{"formula": "hydroxylated α-phase Al2O3(0001) with 15.3 bridging OH per nm², after replacing 5.1 OH per nm² with Br", "case": "reaction OH(surface) + 1/2 Br2(g) → Br(surface) + 1/2 O2(g) + 1/2 H2(g), surface area of 1.37 nm² per cell", "xc": "r2SCAN+rVV10", "remark": "not checked against measurements; a rebuilt layer, which a real surface needn't reach", "integral reaction energy at this coverage, averaged from zero coverage [eV]": 2.43}
{"formula": "hydroxylated bixbyite In2O3(111) slab with 3.4 OH_br per nm² plus 2.3 adsorbed HF per nm²", "case": "reaction HF(g) → HF(surface, split or whole), surface area of 1.78 nm² per cell", "xc": "HSE06//r2SCAN+rVV10", "remark": "not checked against measurements; a rebuilt layer, which a real surface needn't reach", "integral reaction energy at this coverage, averaged from zero coverage [eV]": -1.37, "interval-averaged reaction energy (coverage from 1.1/nm² to the current coverage) [eV]": -1.31}